* monoclinic ordered Ge0.5Si0.5O2 (P21), -1% equibiaxial strain in (001): PET-OMat-S (machine-learned potential) volume 15 Å³/atom